{"compound": "two-atom system of uncharged Ta and Pt in free space", "system": "state: lowest found, energy reference: free atoms", "method": "scalar-relativistic PBE0", "remark": "not checked against measurements; lacks spin-orbit coupling, which matters here", "energy relative to the separated atoms at R = 1.1 Å [eV]": 175.2, "energy relative to the separated atoms at R = 1.2 Å [eV]": 106.5, "energy relative to the separated atoms at R = 1.3 Å [eV]": 64.24, "energy relative to the separated atoms at R = 1.4 Å [eV]": 37.82, "energy relative to the separated atoms at R = 1.5 Å [eV]": 21.16, "energy relative to the separated atoms at R = 1.6 Å [eV]": 10.71}
{"compound": "an isolated pair of neutral V and Lu atoms", "system": "lowest electronic state found, relative to the separate atoms", "method": "scalar-relativistic Hartree-Fock", "remark": "not checked against measurements", "energy relative to the separated atoms at R = 0.3 Å [eV]": 9122.3, "energy relative to the separated atoms at R = 0.35 Å [eV]": 6065.5, "energy relative to the separated atoms at R = 0.4 Å [eV]": 4121.5, "energy relative to the separated atoms at R = 0.45 Å [eV]": 2855.2, "energy relative to the separated atoms at R = 0.5 Å [eV]": 2030.8, "energy relative to the separated atoms at R = 0.6 Å [eV]": 1099.4}
{"compound": "two-atom system of uncharged Ar and Sc in free space", "system": "state: lowest found, energy reference: free atoms", "method": "scalar-relativistic r²SCAN", "remark": "not checked against measurements", "energy relative to the separated atoms at R = 1.1 Å [eV]": 61.54, "energy relative to the separated atoms at R = 1.2 Å [eV]": 43.07, "energy relative to the separated atoms at R = 1.3 Å [eV]": 30.21, "energy relative to the separated atoms at R = 1.4 Å [eV]": 21.21, "energy relative to the separated atoms at R = 1.5 Å [eV]": 14.81, "energy relative to the separated atoms at R = 1.6 Å [eV]": 10.25}
{"compound": "two-atom system of uncharged Br and Rh in free space", "system": "state: lowest found, energy reference: free atoms", "method": "scalar-relativistic ωB97M-V", "remark": "not checked against measurements", "energy relative to the separated atoms at R = 0.3 Å [eV]": 9667.3, "energy relative to the separated atoms at R = 0.45 Å [eV]": 3266.6, "energy relative to the separated atoms at R = 0.5 Å [eV]": 2322.9, "energy relative to the separated atoms at R = 0.6 Å [eV]": 1264.2, "energy relative to the separated atoms at R = 0.7 Å [eV]": 748.8, "energy relative to the separated atoms at R = 0.8 Å [eV]": 462.9}
{"compound": "two-atom system of uncharged As and In in free space", "system": "state: lowest found, energy reference: free atoms", "method": "scalar-relativistic Hartree-Fock", "remark": "not checked against measurements", "energy relative to the separated atoms at R = 0.3 Å [eV]": 9821.5, "energy relative to the separated atoms at R = 0.35 Å [eV]": 6615.4, "energy relative to the separated atoms at R = 0.4 Å [eV]": 4680.4, "energy relative to the separated atoms at R = 0.45 Å [eV]": 3314.3, "energy relative to the separated atoms at R = 0.5 Å [eV]": 2365.3, "energy relative to the separated atoms at R = 0.6 Å [eV]": 1307.5}
{"compound": "two-atom system of uncharged Mg and Hf in free space", "system": "state: lowest found, energy reference: free atoms", "method": "scalar-relativistic ωB97M-V", "remark": "not checked against measurements", "energy relative to the separated atoms at R = 0.25 Å [eV]": 8234.1, "energy relative to the separated atoms at R = 0.3 Å [eV]": 5237.8, "energy relative to the separated atoms at R = 0.35 Å [eV]": 3474.9, "energy relative to the separated atoms at R = 0.4 Å [eV]": 2405.6, "energy relative to the separated atoms at R = 0.45 Å [eV]": 1718.5, "energy relative to the separated atoms at R = 0.5 Å [eV]": 1249.7}
{"compound": "two-atom system of uncharged Ge and I in free space", "system": "state: lowest found, energy reference: free atoms", "method": "scalar-relativistic ωB97M-V", "remark": "not checked against measurements", "energy relative to the separated atoms at R = 2.2 Å [eV]": -2.177}
{"compound": "two-atom system of uncharged Li and Nb in free space", "system": "state: lowest found, energy reference: free atoms", "method": "scalar-relativistic r²SCAN", "remark": "not checked against measurements", "energy relative to the separated atoms at R = 0.8 Å [eV]": 68.05, "energy relative to the separated atoms at R = 0.9 Å [eV]": 43.92, "energy relative to the separated atoms at R = 1 Å [eV]": 28.45, "energy relative to the separated atoms at R = 1.1 Å [eV]": 18.56, "energy relative to the separated atoms at R = 1.2 Å [eV]": 12.33, "energy relative to the separated atoms at R = 1.3 Å [eV]": 8.422}
{"compound": "two-atom system of uncharged Mg and Zn in free space", "system": "state: lowest found, energy reference: free atoms", "method": "scalar-relativistic ωB97M-V", "remark": "not checked against measurements", "energy relative to the separated atoms at R = 0.2 Å [eV]": 6886.3, "energy relative to the separated atoms at R = 0.25 Å [eV]": 4388.7, "energy relative to the separated atoms at R = 0.3 Å [eV]": 2870.5, "energy relative to the separated atoms at R = 0.35 Å [eV]": 1942.2, "energy relative to the separated atoms at R = 0.4 Å [eV]": 1357.4, "energy relative to the separated atoms at R = 0.45 Å [eV]": 974.5}
{"compound": "an isolated pair of neutral Li and Ni atoms", "system": "lowest electronic state found, relative to the separate atoms", "method": "scalar-relativistic MP2", "remark": "not checked against measurements", "energy relative to the separated atoms at R = 0.07 Å [eV]": 10358.7, "energy relative to the separated atoms at R = 0.1 Å [eV]": 6078.1, "energy relative to the separated atoms at R = 0.125 Å [eV]": 4254.1, "energy relative to the separated atoms at R = 0.15 Å [eV]": 3117.7, "energy relative to the separated atoms at R = 0.2 Å [eV]": 1803.3, "energy relative to the separated atoms at R = 0.25 Å [eV]": 1107.3}
{"compound": "two-atom system of uncharged Be and Sn in free space", "system": "state: lowest found, energy reference: free atoms", "method": "scalar-relativistic ωB97M-V", "remark": "not checked against measurements", "energy relative to the separated atoms at R = 0.4 Å [eV]": 812.6, "energy relative to the separated atoms at R = 0.45 Å [eV]": 601.5, "energy relative to the separated atoms at R = 0.5 Å [eV]": 458.7, "energy relative to the separated atoms at R = 0.6 Å [eV]": 275.1, "energy relative to the separated atoms at R = 0.7 Å [eV]": 165.5, "energy relative to the separated atoms at R = 0.8 Å [eV]": 102.2}
{"compound": "two-atom system of uncharged S and Ba in free space", "system": "state: lowest found, energy reference: free atoms", "method": "scalar-relativistic LDA", "remark": "not checked against measurements", "energy relative to the separated atoms at R = 0.25 Å [eV]": 9202.8, "energy relative to the separated atoms at R = 0.3 Å [eV]": 6094.1, "energy relative to the separated atoms at R = 0.35 Å [eV]": 4101.2, "energy relative to the separated atoms at R = 0.4 Å [eV]": 2870.1, "energy relative to the separated atoms at R = 0.45 Å [eV]": 2083.8, "energy relative to the separated atoms at R = 0.5 Å [eV]": 1560.3}
{"compound": "two-atom system of uncharged N and Ga in free space", "system": "state: lowest found, energy reference: free atoms", "method": "scalar-relativistic CCSD(T)", "remark": "not checked against measurements", "energy relative to the separated atoms at R = 0.9 Å [eV]": 49.63, "energy relative to the separated atoms at R = 1 Å [eV]": 29.65, "energy relative to the separated atoms at R = 1.1 Å [eV]": 16.92, "energy relative to the separated atoms at R = 1.2 Å [eV]": 8.915, "energy relative to the separated atoms at R = 1.3 Å [eV]": 4.025, "energy relative to the separated atoms at R = 1.4 Å [eV]": 1.445}
{"compound": "an isolated pair of neutral Sn and Hf atoms", "system": "lowest electronic state found, relative to the separate atoms", "method": "scalar-relativistic CCSD(T)", "remark": "not checked against measurements; lacks spin-orbit coupling, which matters here", "energy relative to the separated atoms at R = 1.1 Å [eV]": 177.7, "energy relative to the separated atoms at R = 1.2 Å [eV]": 117.7, "energy relative to the separated atoms at R = 1.3 Å [eV]": 78.25, "energy relative to the separated atoms at R = 1.4 Å [eV]": 52.00, "energy relative to the separated atoms at R = 1.5 Å [eV]": 34.33, "energy relative to the separated atoms at R = 1.6 Å [eV]": 22.33}
{"compound": "two-atom system of uncharged Ar and Cd in free space", "system": "state: lowest found, energy reference: free atoms", "method": "scalar-relativistic ωB97M-V", "remark": "not checked against measurements; the basis may hold a barely bound electron too tightly", "energy relative to the separated atoms at R = 0.45 Å [eV]": 2096.8}
{"compound": "two-atom system of uncharged Se and Xe in free space", "system": "state: lowest found, energy reference: free atoms", "method": "scalar-relativistic MP2", "remark": "not checked against measurements", "energy relative to the separated atoms at R = 2.4 Å [eV]": 0.946, "energy relative to the separated atoms at R = 2.6 Å [eV]": 0.812, "energy relative to the separated atoms at R = 2.8 Å [eV]": 0.554, "energy relative to the separated atoms at R = 3 Å [eV]": 0.260, "energy relative to the separated atoms at R = 3.25 Å [eV]": 0.082, "energy relative to the separated atoms at R = 3.5 Å [eV]": 0.008}